Computed values

At the DFT-r2SCAN level, an O vacancy with added S near the interface of amorphous HfO2 on amorphous In2O3 (0.0 Å into the amorphous HfO2 from interface 1) (remark: one site in one model; a metastable level in HSE06; the glass itself may hold the carrier; includes a wider rearrangement of the stack; its depth differs with its charge; the same calculation in HSE06 missed its lab check) shows a Fermi level above the amorphous In₂O₃ VBM at which charge states +3 and +2 have equal formation energy of 0.19 eV.